DFT results

Calculations on V5Te8 (C2/m) with r²SCAN+rVV10 yield a minimum V–Te interatomic distance of 2.64 Å. Calculations on Ba on La's site in Ba4La3F17 (P1) (site 1a at 0.34 0.21 0.91) with r²SCAN with HSE06 band edges (remark: further charges may be stable) yield a number of singly occupied orbitals in the 0 charge state of 1 and a number of singly occupied orbitals in the -1 charge state of 0.00. With HSE, we obtain for a (0001)-oriented Bi₅Ga₃Cl₁₂ surface (R3̄c, no. 167) (terminated by Bi over 3 Cl, from the bulk band edges) a conduction band minimum below the vacuum level of 4.39 eV. With HSE, we obtain for a (001)-oriented monoclinic SiP₂O₇ surface (terminated by O over O, from the bulk band edges) a conduction band minimum below the vacuum level of 3.38 eV. With r²SCAN with HSE06 band edges, we obtain for a Pd-on-Nb antisite in Nb₂Pd₃Se₈ (Pbam, no. 55) (growth conditions most conducive to defect formation) a defect formation energy E^f for a mid-gap Fermi level of 1.71 eV. Calculations on interstitial H in Ba3SnP3 (P21/c) with r²SCAN+rVV10 with HSE06 band edges yield a (-/+) level relative to the valence band maximum of 0.61 eV and a (-/+) level's depth below the conduction band minimum of 0.77 eV. With r²SCAN+rVV10 with HSE06 band edges, we obtain for P on S's site in beta-GaS (P63/mmc) a ZPL of the conduction-band-to-defect transition (initial charge state 0) of 1.77 eV, a reorganisation energy λ for electron capture by a centre of charge 0 of 0.29 eV, a mean phonon energy ħω for electron capture at q = 0 of 25 meV, a lower bound on the electron–phonon coupling strength (Huang–Rhys S) for electron capture at defect charge 0 of 11.2, a classical electron capture barrier for charge state 0 of 1.93 eV and an emission maximum assuming radiative electron capture by a center of charge 0 of 1.48 eV. With r²SCAN+rVV10 with HSE06 band edges, we obtain for a substitutional Ni impurity at the Nb site in Ag₃NbS₄ (P4̄3m, no. 215) (remark: further charges may be stable) a (0/+) level relative to the valence band maximum of 0.18 eV, a (0/+) level's depth below the conduction band minimum of 2.38 eV, a (-/0) level relative to the valence band maximum of 1.02 eV, a (-/0) level's depth below the conduction band minimum of 1.53 eV, a (2-/-) level relative to the valence band maximum of 1.91 eV and a (2-/-) level's depth below the conduction band minimum of 0.64 eV.